formula, case, method, remark, result
MoCl* dissociation to Mo* and Cl* on the Mo(111) surface, -, harmonic transition-state theory on r²SCAN+rVV10//rev-vdW-DF2, the same calculation in rev-vdW-DF2 missed its lab check on barriers, "lg(k_fwd/s⁻¹) at 200 °C 8.2; lg(k_fwd/s⁻¹) at 300 °C 9.0; lg(k_fwd/s⁻¹) at 400 °C 9.5; log10(k_rev/s⁻¹) at 300 °C, per site at unit coverages 9.9"
reaction Ru(C2H5)Cp(CO)2* → RuCp(CO)2* + C2H5* on Ru(0001) precovered with 7.5 H per nm², 1.59 nm² cell, harmonic transition-state theory on RPBE//rev-vdW-DF2, "may be too fast, as any rise to the separated fragments isn't counted", "lg(k_fwd/s⁻¹) at 200 °C 5.9; lg(k_fwd/s⁻¹) at 300 °C 7.1; lg(k_fwd/s⁻¹) at 400 °C 8.0; log10(reaction probability per collision from the gas) at 300 °C, site blocking by the layer ignored -12.3"